Computed values

crystal & case & theory & remark & quadrupole coupling C_Q of ¹¹⁵In [MHz] & field-gradient asymmetry η \\
\hline
amorphous InGaZnO4 (a-InGaZnO4) & In atom (neighbours O at 2.00, 2.01, 2.03 and 2.09 Å; nearest metal Zn at 3.04 Å; 1.96 Å from the defect) at an O vacancy (charge +2; the missing O was bonded to 2 In and 1 Zn; nearest metals In at 2.0 Å, In at 2.1 Å, Zn at 2.8 Å, Zn at 3.5 Å and Ga at 3.6 Å) & LAK on r2SCAN geometries & such values missed their lab check, which had only other elements; a learned potential made the glass; includes a lasting rearrangement of the glass & -316 & 0.34 \\